Computed values

Ba$_2$GeZn$_2$ (space group No. 12); r2SCAN; n(Ba 5p) per atom summed over filled states 6.0; Ba 5p-band center vs. E$_F$ (occupied states) -13.97 eV; n(Zn 3d) per atom summed over filled states 10; Zn 3d-band center vs. E$_F$ (occupied states) -7.23 eV; n(Ge 4s) per atom summed over filled states 1.8; Ge 4s-band center vs. E$_F$ (occupied states) -7.93 eV
AsC$_2$S$_3$Sc$_6$ (space group No. 12); r2SCAN; unscreened Drude plasma frequency ħω_p 3.17 eV; smallest eigenvalue of the unscreened plasma frequency tensor 2.78 eV; energy of the lowest plasmon mode 1.00 eV; spectral width of the transmission window above the plasmon 0.09 eV; solar absorptivity of the opaque material 65 %; fraction of daylight transmitted by a 10-nm-thick film 38 %
Mg$_3$Ni$_2$Rh (space group No. 164); r2SCAN; real part ε$_1$ of the complex permittivity for 633 nm light -11; Im(ε) at 633 nm 14
AgInLa$_2$Se$_5$ (space group No. 36); r2SCAN+rVV10; occupied In 5s band center relative to the valence band maximum -6.27 eV; n(In 5p) per atom summed over filled states 1.7; n(Se 4p) per atom summed over filled states 4.6; occupied Se 4p band center relative to the valence band maximum -2.29 eV